First-principles data

Q: What does TPSS give for ilmenite-type MgTiO3 (remark: doubtful: it includes the strain energy of another functional's geometry)?
A: The ΔHf is -3.03 eV atom⁻¹.
Experimentally, MgTiO3 (R-3) has a formation enthalpy of -1572.6 kJ/mol (298.15 K, solution calorimetry).